Computed values

cubic Mo3Al in No. 223, V_Al–O complex | DFT (r2SCAN) (remark: not checked against measurements) | log10 of the vacancies per host atom needed to trap half of the O (100 °C): -24.0 | log10 of the vacancies per host atom needed to trap half of the O (400 °C): -13.4 | log10 of the vacancies per host atom needed to trap half of the O (800 °C): -8.4
tetragonal CuAl2 in No. 140, V_Cu–O complex | PBEsol on rescaled r2SCAN geometries (remark: not checked against measurements) | log10 of the vacancies per host atom needed to trap half of the O (100 °C): -2.6 | log10 of the vacancies per host atom needed to trap half of the O (400 °C): -1.9 | log10 of the vacancies per host atom needed to trap half of the O (800 °C): -1.6